DFT results

reaction MoH2(EtCp)2(g) + 14 O2(g) → Mo(s) + 14 CO2(g) + 10 H2(g) by optB88-vdW//rev-vdW-DF2 (remark: this method missed its lab check, putting depositions too far uphill) => ΔEel for the reaction -54.52 eV, thermodynamic driving force as ΔG of reaction at 200 °C, each gas at 1 bar -60.74 eV, thermodynamic driving force as ΔG of reaction at 300 °C, each gas at 1 bar -61.76 eV, thermodynamic driving force as ΔG of reaction at 400 °C, each gas at 1 bar -62.82 eV